DFT results

With r²SCAN+SOC, we obtain for the (10-10) surface of Sc3PtGa5 [P-62m] (11.4 Å film) a workfunction of 3.80 eV.